Simulation summary

## allyl cation formation by electron impact in the gas phase (e + Ru(C3H5) → C3H5⁺ + Ru + 2e)
ωB97M-V//ωB97X-D3(BJ) results
remark: not checked against measurements; an atom's spin-orbit lowering may be too small
thermodynamic energy threshold E_thr at 0 K: 10.79 eV

## ion-pair dissociation of gaseous Rh(PH₃) into Rh⁻ and PH₃⁺ by electron impact
PBE0-D3(BJ)//ωB97X-D3(BJ) results
remark: not checked against measurements; an atom's spin-orbit lowering may be too small
thermodynamic energy threshold E_thr at 0 K: 10.61 eV

## gas-phase dissociative electron attachment e⁻ + Si(OMe)3(OPh) → Si(OMe)3⁻ + OPh
ωB97M-V//ωB97X-D3(BJ) results
remark: not checked against measurements
thermodynamic energy threshold E_thr at 0 K: 3.11 eV

## dissociative electron attachment to gas-phase BH₂ yielding BH⁻ + H
B2GP-PLYP-D3(BJ)//ωB97X-D3(BJ) results
remark: not checked against measurements
thermodynamic energy threshold E_thr at 0 K: 3.46 eV

## dissociative electron capture by gaseous Pt(CO)₂(PH₃) to form the Pt(CO)(PH₃)⁻ anion and neutral CO
r2SCAN-D4//ωB97X-D3(BJ) results
remark: not checked against measurements
thermodynamic energy threshold E_thr at 0 K: 0.92 eV

## dissociative electron attachment to gas-phase SCl₃ yielding Cl⁻ and SCl₂
B2GP-PLYP-D3(BJ)//ωB97X-D3(BJ) results
remark: not checked against measurements
thermodynamic energy threshold E_thr at 0 K: -2.81 eV

## gas-phase dissociative electron attachment e⁻ + SiHEt3 → SiHEt2⁻ + C2H5
r2SCAN-D4//ωB97X-D3(BJ) results
remark: not checked against measurements
thermodynamic energy threshold E_thr at 0 K: 2.46 eV

## gas-phase electron-impact dissociative ionization e + NiOCl → NiCl⁺ + O + 2e
PBE0-D3(BJ)//ωB97X-D3(BJ) results
remark: not checked against measurements
thermodynamic energy threshold E_thr at 0 K: 12.56 eV

## dissociative electron attachment to gas-phase Mg(SH)₂ forming SH⁻ and Mg(SH)
ωB97M-V//ωB97X-D3(BJ) results
remark: not checked against measurements
thermodynamic energy threshold E_thr at 0 K: 1.35 eV

## gas-phase dissociative ionization e⁻ + BCl2(NHMe) → BCl(NHMe) + Cl⁺ + 2 e⁻
CCSD(T)//ωB97X-D3(BJ) results
remark: not checked against measurements
thermodynamic energy threshold E_thr at 0 K: 18.06 eV

## gas-phase dissociative electron attachment e⁻ + WEtF5 → WF5⁻ + C2H5
r2SCAN-D4//ωB97X-D3(BJ) results
remark: not checked against measurements
thermodynamic energy threshold E_thr at 0 K: -0.07 eV

## process PO(OH)(g) + e⁻ → P(OH)(g) + O⁺(g) + 2e⁻
r2SCAN-D4//ωB97X-D3(BJ) results
remark: not checked against measurements
thermodynamic energy threshold E_thr at 0 K: 20.66 eV

## dissociative electron attachment to gas-phase GaCl₂(NC₄H₈) forming NC₄H₈⁻ and GaCl₂, ligand: pyrrolidino
r2SCAN-D4//ωB97X-D3(BJ) results
remark: not checked against measurements
thermodynamic energy threshold E_thr at 0 K: 2.38 eV

## dissociative electron attachment to gas-phase VOCl yielding VCl⁻ + O
CCSD(T)//ωB97X-D3(BJ) results
remark: not checked against measurements; some of this molecule's thresholds have a large triples correction
thermodynamic energy threshold E_thr at 0 K: 5.51 eV

## gas-phase dissociative ionization e⁻ + AlMe2(CH2tBu) → AlMe(CH2tBu) + CH3⁺ + 2 e⁻
r2SCAN-D4//ωB97X-D3(BJ) results
remark: not checked against measurements
thermodynamic energy threshold E_thr at 0 K: 13.38 eV

## dissociative electron attachment to gas-phase WF₅(OH) forming OH⁻ and WF₅
r2SCAN-D4//ωB97X-D3(BJ) results
remark: not checked against measurements
thermodynamic energy threshold E_thr at 0 K: 2.78 eV